Calculated properties

- hexagonal Zr₂NiP₂ (No. 194), r2SCAN structure: r2SCAN + Boltzmann transport with a constant mean free path (remark: this method missed its lab check) low-field ordinary Hall constant at 295 K for a field applied along the a direction (positive if hole-like) -11.7 ×10⁻¹⁰ m³/C, normal Hall coefficient at 295 K in a weak magnetic field parallel to c (negative for n-type conduction) -16.4 ×10⁻¹⁰ m³/C, directional mean of the ordinary Hall coefficient for ωcτ ≪ 1 at 295 K (RH < 0 for electrons) -13.3 ×10⁻¹⁰ m³/C
- tetragonal Pt₃Al (No. 140), r2SCAN structure: HSE06 + Boltzmann transport with a constant mean free path (remark: the same calculation in r2SCAN missed its lab check; the lattice has imaginary phonons at 295 K in one or more functionals; the mean Hall coefficient's sign depends on the scattering that is assumed) low-field ordinary Hall constant at 295 K for a field applied along the a direction (positive if hole-like) -0.193 ×10⁻¹⁰ m³/C, normal Hall coefficient at 295 K in a weak magnetic field parallel to c (negative for n-type conduction) 0.254 ×10⁻¹⁰ m³/C, directional mean of the ordinary Hall coefficient for ωcτ ≪ 1 at 295 K (RH < 0 for electrons) -0.044 ×10⁻¹⁰ m³/C
- Zr3Ga5 (Cmcm), r2SCAN structure, axes b < a < c: r2SCAN + Boltzmann transport with a constant relaxation time (remark: this method missed its lab check on Hall coefficients for a constant mean free path) low-field ordinary Hall constant at 295 K for a field applied along the a direction (positive if hole-like) 6.69 ×10⁻¹⁰ m³/C, ordinary low-field Hall coefficient RH for B ∥ b at 295 K (negative for electrons) 4.26 ×10⁻¹⁰ m³/C, normal Hall coefficient at 295 K in a weak magnetic field parallel to c (negative for n-type conduction) 4.18 ×10⁻¹⁰ m³/C, directional mean of the ordinary Hall coefficient for ωcτ ≪ 1 at 295 K (RH < 0 for electrons) 5.04 ×10⁻¹⁰ m³/C
- hexagonal La₂Ni₂I (No. 187), r2SCAN structure: r2SCAN + spin-orbit coupling + Boltzmann transport with a constant mean free path (remark: the same calculation in r2SCAN missed its lab check; without dispersion, so weakly bound layers or chains may lie too far apart; the mean Hall coefficient's sign depends on the scattering that is assumed; so anisotropic that a polycrystal's value can lie far from the mean) low-field ordinary Hall constant at 295 K for a field applied along the a direction (positive if hole-like) -4.01 ×10⁻¹⁰ m³/C, normal Hall coefficient at 295 K in a weak magnetic field parallel to c (negative for n-type conduction) 4.68 ×10⁻¹⁰ m³/C, directional mean of the ordinary Hall coefficient for ωcτ ≪ 1 at 295 K (RH < 0 for electrons) -1.11 ×10⁻¹⁰ m³/C